{"formula": "NaCdOF", "sg": "P4/mmm", "xc": "r²SCAN+rVV10", "incompressibility [GPa]": 97}
{"formula": "AgMn₂AlTe₄", "sg": "I4̄", "xc": "r²SCAN+rVV10", "incompressibility [GPa]": 46}
{"formula": "NaFe₂₁O₃₂", "sg": "C2", "xc": "r²SCAN+U", "incompressibility [GPa]": 173}
{"formula": "YMnFeO₄", "sg": "P2/m", "xc": "r²SCAN", "incompressibility [GPa]": 152}
{"formula": "Cr16O23", "sg": "C2", "xc": "r²SCAN+U", "incompressibility [GPa]": 215}
{"formula": "Li₂IrPtCdAl₃", "sg": "Pmm2", "xc": "r²SCAN+rVV10", "incompressibility [GPa]": 129}
{"formula": "PbBi₂MgO₈", "sg": "Imm2", "xc": "r²SCAN", "incompressibility [GPa]": 137}
{"formula": "CsBi₂VO₆", "sg": "P2₁/m", "xc": "r²SCAN+rVV10", "incompressibility [GPa]": 36}
{"formula": "CuMnGaO₃", "sg": "P3m1", "xc": "r²SCAN+U", "incompressibility [GPa]": 143}
{"formula": "GeS", "sg": "R-3m", "xc": "r²SCAN+rVV10", "incompressibility [GPa]": 36, "measured": "GeS (alpha-SnS type, Pnma): bulk modulus = 40.7 GPa"}
{"formula": "Fe₄GeO₈", "sg": "R3m", "xc": "r²SCAN+U", "incompressibility [GPa]": 63}
{"formula": "Zn₇Be₇Se₁₀S₄", "sg": "Cc", "xc": "r²SCAN", "incompressibility [GPa]": 76}